DFT results

1. (101)-oriented alpha-cristobalite SiO2 with a silanol number of 4.9 OH/nm2 (all single silanols), reaction O-SiCl3* + H2 → O-SiHCl2* + HCl (co-reactant's ligand exchange; following O-H* + SiCl4 → O-SiCl3* + HCl; the grafted Si is bonded to one O of the surface), 1.63 nm² surface cell: transition-state theory on r2SCAN+rVV10 (remark: this method missed its lab check on barriers) log10 of the pseudo-first-order rate constant (s⁻¹) for reaction of a free site with the gas at 1 Torr and 100 °C -25.5, log10 of the pseudo-first-order rate constant (s⁻¹) for reaction of a free site with the gas at 1 Torr and 200 °C -19.3, log10 of the pseudo-first-order rate constant (s⁻¹) for reaction of a free site with the gas at 1 Torr and 300 °C -15.2, log10 of the pseudo-first-order rate constant (s⁻¹) for reaction of a free site with the gas at 1 Torr and 400 °C -12.3